{"formula": "V_O with added N near the a-Al2O3/a-InGa3Zn2O8 interface", "case": "0.8 Å from interface 2 on the amorphous InGa3Zn2O8 side", "xc": "HSE06", "remark": "one site in one model; the passivant doesn't stay bonded at the defect", "shortest bond distance from the N atom, to a neighbouring O, charge state +4 [angstrom]": 1.323, "IAO charge of the N atom, charge state +4 [e]": 0.13, "largest atomic Hirshfeld spin population, on N, charge state +4 [Bohr magnetons]": 0.63}